{"compound": "HfZrTi2Si8", "space_group": "Pm, No. 6", "method": "optB88-vdW", "remark": "doubtful: it includes the strain energy of another functional's geometry", "ΔH_f [eV/atom]": -0.48}
{"compound": "CdHg3Se2Te2", "space_group": "Cmm2, No. 35", "system": "in the MgHg3Se2Te2 lattice", "method": "B1WC", "remark": "doubtful: the k-mesh, or the interpolation on it, may be too coarse", "theoretical smallest direct gap [eV]": 0.414}
{"compound": "MnAu3Al", "space_group": "P21/m", "method": "HSE06", "ΔH_f [eV/atom]": -0.37}
{"compound": "HfZrGe2O8", "space_group": "P-42m, No. 111", "method": "PBEsol", "median ħω of optical transitions [eV]": 7.567}